DFT results

Li4AgO3 (space group Pmmm) | HSE06 | atomic volume 9.8 Å^3/atom
Ni4Pd13Sn3 (space group Imma) | r²SCAN | atomic volume 14.8 Å^3/atom